{"compound": "gallium nitride", "system": "manganese replacing gallium adjacent to the nitrogen self-interstitial (Mn_Ga–Nᵢ), charge -1, spin 2, about Cs symmetry, nucleus: Ga with 5 N at 1.93 to 2.03 Å, 3.16 Å from the atom with the most spin", "method": "hybrid DFT (HSE06)", "e²qQ/h for ⁶⁹Ga [MHz]": 27.2, "asymmetry of the EFG tensor": 0.25, "atomic spin population (Voronoi partitioning) [electrons]": 0.010, "site-projected net spin of s character (PAW sphere) [electrons]": 0.005, "l = 1 component of the spin population in the atom's PAW sphere [electrons]": 0.008, "Nd↑ − Nd↓ in the atom's PAW sphere [electrons]": -0.001}